Computed values

isolated neutral Be–Tl atom pair, lowest state found, referenced to the free atoms | scalar-relativistic Hartree-Fock (remark: not checked against measurements; lacks spin-orbit coupling, which matters here) | interaction energy ΔE_int at 1.3 Å: 15.69 eV | interaction energy ΔE_int at 1.4 Å: 10.83 eV | interaction energy ΔE_int at 1.5 Å: 7.494 eV | interaction energy ΔE_int at 1.6 Å: 5.187 eV | interaction energy ΔE_int at 1.8 Å: 2.529 eV | interaction energy ΔE_int at 2 Å: 1.224 eV
an isolated pair of neutral Ga and Re atoms, lowest electronic state found, relative to the separate atoms | scalar-relativistic Hartree-Fock (remark: not checked against measurements) | interaction energy ΔE_int at 0.8 Å: 461.4 eV | interaction energy ΔE_int at 0.9 Å: 280.8 eV
isolated neutral Al–Y atom pair, lowest state found, referenced to the free atoms | scalar-relativistic r2SCAN (remark: not checked against measurements) | interaction energy ΔE_int at 1.8 Å: 4.362 eV | interaction energy ΔE_int at 2 Å: 1.578 eV | interaction energy ΔE_int at 2.2 Å: -0.052 eV | interaction energy ΔE_int at 2.4 Å: -1.059 eV
an isolated pair of neutral Ni and Ta atoms, lowest electronic state found, relative to the separate atoms | scalar-relativistic ωB97M-V (remark: not checked against measurements; lacks spin-orbit coupling, which matters here) | interaction energy ΔE_int at 1 Å: 133.0 eV | interaction energy ΔE_int at 1.1 Å: 78.95 eV | interaction energy ΔE_int at 1.2 Å: 46.66 eV | interaction energy ΔE_int at 1.3 Å: 27.14 eV | interaction energy ΔE_int at 1.4 Å: 15.41 eV | interaction energy ΔE_int at 1.5 Å: 8.419 eV
an isolated pair of neutral F and Xe atoms, lowest electronic state found, relative to the separate atoms | scalar-relativistic r2SCAN (remark: not checked against measurements) | interaction energy ΔE_int at 0.2 Å: 8769.2 eV | interaction energy ΔE_int at 0.25 Å: 5402.1 eV | interaction energy ΔE_int at 0.3 Å: 3576.0 eV | interaction energy ΔE_int at 0.35 Å: 2495.4 eV | interaction energy ΔE_int at 0.4 Å: 1785.9 eV | interaction energy ΔE_int at 0.45 Å: 1292.3 eV
isolated neutral B–Pt atom pair, lowest state found, referenced to the free atoms | scalar-relativistic MP2 (remark: not checked against measurements) | interaction energy ΔE_int at 0.5 Å: 612.2 eV | interaction energy ΔE_int at 0.6 Å: 344.9 eV | interaction energy ΔE_int at 0.7 Å: 200.6 eV
isolated neutral Mg–Pd atom pair, lowest state found, referenced to the free atoms | scalar-relativistic CCSD(T) (remark: not checked against measurements) | interaction energy ΔE_int at 0.5 Å: 1063.8 eV | interaction energy ΔE_int at 0.7 Å: 363.2 eV | interaction energy ΔE_int at 0.8 Å: 228.0 eV | interaction energy ΔE_int at 0.9 Å: 146.2 eV | interaction energy ΔE_int at 1 Å: 93.78 eV | interaction energy ΔE_int at 1.1 Å: 59.14 eV
isolated neutral La–Pt atom pair, lowest state found, referenced to the free atoms | scalar-relativistic ωB97M-V (remark: not checked against measurements) | interaction energy ΔE_int at 0.9 Å: 537.3 eV | interaction energy ΔE_int at 1 Å: 329.8 eV | interaction energy ΔE_int at 1.1 Å: 202.7 eV
an isolated pair of neutral Co and Te atoms, lowest electronic state found, relative to the separate atoms | scalar-relativistic CCSD(T) (remark: not checked against measurements) | interaction energy ΔE_int at 1.4 Å: 25.52 eV | interaction energy ΔE_int at 1.5 Å: 15.36 eV | interaction energy ΔE_int at 1.6 Å: 8.692 eV | interaction energy ΔE_int at 1.8 Å: 1.525 eV
isolated neutral Ti–W atom pair, lowest state found, referenced to the free atoms | scalar-relativistic MP2 (remark: not checked against measurements) | interaction energy ΔE_int at 0.9 Å: 207.0 eV
isolated neutral H–Ti atom pair, lowest state found, referenced to the free atoms | scalar-relativistic ωB97M-V (remark: not checked against measurements) | interaction energy ΔE_int at 0.25 Å: 372.6 eV | interaction energy ΔE_int at 0.3 Å: 256.3 eV | interaction energy ΔE_int at 0.35 Å: 179.7 eV | interaction energy ΔE_int at 0.4 Å: 128.1 eV | interaction energy ΔE_int at 0.45 Å: 92.69 eV | interaction energy ΔE_int at 0.5 Å: 68.07 eV
isolated neutral W–Re atom pair, lowest state found, referenced to the free atoms | scalar-relativistic r2SCAN (remark: not checked against measurements) | interaction energy ΔE_int at 1 Å: 269.1 eV
isolated neutral Zr–Au atom pair, lowest state found, referenced to the free atoms | scalar-relativistic ωB97M-V (remark: not checked against measurements) | interaction energy ΔE_int at 0.35 Å: 10626.7 eV | interaction energy ΔE_int at 0.4 Å: 7313.6 eV | interaction energy ΔE_int at 0.45 Å: 5117.1 eV | interaction energy ΔE_int at 0.5 Å: 3631.1 eV | interaction energy ΔE_int at 0.6 Å: 1969.0 eV | interaction energy ΔE_int at 0.7 Å: 1146.0 eV
isolated neutral Ne–I atom pair, lowest state found, referenced to the free atoms | scalar-relativistic CCSD(T) (remark: not checked against measurements) | interaction energy ΔE_int at 1.8 Å: 4.412 eV | interaction energy ΔE_int at 2 Å: 2.253 eV | interaction energy ΔE_int at 2.2 Å: 1.130 eV | interaction energy ΔE_int at 2.4 Å: 0.552 eV | interaction energy ΔE_int at 2.6 Å: 0.260 eV | interaction energy ΔE_int at 2.8 Å: 0.115 eV
an isolated pair of neutral Cr atoms, lowest electronic state found, relative to the separate atoms | scalar-relativistic LDA (remark: not checked against measurements) | interaction energy ΔE_int at 0.5 Å: 1040.7 eV | interaction energy ΔE_int at 0.6 Å: 520.9 eV | interaction energy ΔE_int at 0.7 Å: 270.1 eV | interaction energy ΔE_int at 0.8 Å: 145.7 eV | interaction energy ΔE_int at 0.9 Å: 80.21 eV | interaction energy ΔE_int at 1 Å: 43.04 eV
isolated neutral Sr–Tl atom pair, lowest state found, referenced to the free atoms | scalar-relativistic CCSD(T) (remark: not checked against measurements) | interaction energy ΔE_int at 1 Å: 276.3 eV